{"formula": "PdTiF8", "sg": "Imm2, No. 44", "xc": "DFT-r2SCAN", "formation energy [eV/atom]": -2.48}
{"formula": "SrMgO2", "sg": "P63/mmc, No. 194", "xc": "DFT-PBE", "formation energy [eV/atom]": -2.50}
{"formula": "LiBaP", "sg": "P63/mmc, No. 194", "xc": "LAK", "formation energy [eV/atom]": -1.06}
{"formula": "K2CaZrSe4", "sg": "C2/c, No. 15", "xc": "r²SCAN+rVV10", "formation energy [eV/atom]": -1.80}
{"formula": "LiNbO3-type ZnSnO3", "sg": "R3c", "xc": "r²SCANh", "formation energy [eV/atom]": -1.75}
{"formula": "NaZnN", "sg": "P-6m2, No. 187", "xc": "DFT-r2SCAN", "formation energy [eV/atom]": -0.09}
{"formula": "KInAt4", "sg": "I-42m", "xc": "DFT-r2SCAN", "formation energy [eV/atom]": -0.83}
{"formula": "PbHg4F6", "sg": "P4/nmm", "xc": "DFT-r2SCAN", "formation energy [eV/atom]": -1.66}
{"formula": "Na2MgSnS4", "sg": "I-42m, No. 121", "xc": "DFT-r2SCAN", "formation energy [eV/atom]": -1.13}
{"formula": "Cs2CuRhI6", "sg": "Fm-3m, No. 225", "xc": "DFT-r2SCAN", "formation energy [eV/atom]": -0.81}
{"formula": "Rb5AuBi2", "sg": "P63/mmc", "xc": "r²SCAN+rVV10", "formation energy [eV/atom]": -0.48}
{"formula": "BaVF6", "sg": "P-1, No. 2", "xc": "r²SCAN+U", "formation energy [eV/atom]": -3.56}
{"formula": "KMgH2(BH4)", "sg": "Cm, No. 8", "xc": "DFT-HSE06", "formation energy [eV/atom]": -0.26}
{"formula": "BaYCuCoO5", "sg": "P4/nmm", "xc": "DFT-r2SCAN", "formation energy [eV/atom]": -2.29}
{"formula": "Ni3Sn-type GdAl3", "xc": "DFT-r2SCAN", "formation energy [eV/atom]": -0.46}
{"formula": "TiCCl4F4", "sg": "P-1, No. 2", "xc": "r²SCAN+D4", "formation energy [eV/atom]": -1.92}
{"formula": "MnU2O6", "sg": "P42/mnm, No. 136", "xc": "DFT-PBEsol", "formation energy [eV/atom]": -2.74}
{"formula": "BaAlSbO", "sg": "P63mc, No. 186", "xc": "DFT-r2SCAN", "formation energy [eV/atom]": -1.88}
{"formula": "LaRu2B2", "sg": "I4/mmm, No. 139", "xc": "DFT-r2SCAN", "formation energy [eV/atom]": -0.53}
{"formula": "RbFe4Nb3O12", "sg": "P1, No. 1", "xc": "r²SCAN+U", "formation energy [eV/atom]": -2.29}
{"formula": "YCo2", "sg": "P6/mmm", "case": "no spin", "xc": "DFT-r2SCAN", "formation energy [eV/atom]": 0.12}
{"formula": "NaSrIrH6", "sg": "F-43m, No. 216", "xc": "DFT-r2SCAN", "formation energy [eV/atom]": -0.65}
{"formula": "(BrF5)(ClF5)", "sg": "Cm, No. 8", "xc": "r²SCAN+rVV10", "formation energy [eV/atom]": -0.88}
{"formula": "Li4AuCl5", "sg": "C2/m", "xc": "r²SCANh", "formation energy [eV/atom]": -1.73}